| compound | space group | measured | method | result |
|---|---|---|---|---|
| orthorhombic Ta3Co3GaSiAs | C222 | - | r2SCAN meta-GGA | density 11.01 g/cm³; energy above competing phases 26 meV/atom; cohesive energy 5.89 eV/atom |
| MgZn2Be3Te6 | I-42d | - | r2SCAN+rVV10 | density 5.07 g/cm³; energy above competing phases 25 meV/atom; cohesive energy 3.21 eV/atom |
| triclinic SrPd5Pt3TlSi8 | P1 | - | r2SCAN meta-GGA | density 8.42 g/cm³; energy above competing phases 30 meV/atom; cohesive energy 4.98 eV/atom; states at Fermi level 0.14 per eV per atom |
| K8Zn8Mo12O47(O2) | P1 | - | r2SCAN meta-GGA | density 3.93 g/cm³; energy above competing phases 38 meV/atom; cohesive energy 4.98 eV/atom |
| tetragonal TbYSb2 | P4/mmm | - | r2SCAN+rVV10 | density 6.88 g/cm³; energy above competing phases 0 meV/atom; states at Fermi level 0.11 per eV per atom |
| hexagonal YbAl3 | P63/mmc | YbAl3 (Pm-3m): density 5.683 g/cm³ (X-ray density) | r2SCAN meta-GGA | density 5.47 g/cm³; energy above competing phases 25 meV/atom; cohesive energy 3.56 eV/atom; states at Fermi level 0.46 per eV per atom |
| orthorhombic RaSiTeSe2 | Pnma | - | r2SCAN meta-GGA | density 5.73 g/cm³; cohesive energy 3.82 eV/atom |
| trigonal Sc6Ge7Br14Cl18 | P3 | - | r2SCAN+rVV10 | density 3.23 g/cm³; cohesive energy 3.76 eV/atom |
| triclinic Na7AuSi4O12 | P1 | - | r2SCAN meta-GGA | density 3.48 g/cm³; energy above competing phases 68 meV/atom; cohesive energy 5.02 eV/atom |
| Sc3Cu11 | Immm | - | r2SCAN meta-GGA | density 6.99 g/cm³; energy above competing phases 76 meV/atom; cohesive energy 4.05 eV/atom; states at Fermi level 0.51 per eV per atom |
| orthorhombic Hf3Rh4Si4 | Immm | - | r2SCAN meta-GGA | density 10.41 g/cm³; energy above competing phases 26 meV/atom; cohesive energy 6.46 eV/atom; states at Fermi level 0.45 per eV per atom |
| CdIn2S4 | Fd-3m | density 4.934 g/cm³ (spinel, X-ray density) | r2SCAN meta-GGA | density 4.80 g/cm³; energy above competing phases -35 meV/atom; cohesive energy 3.34 eV/atom |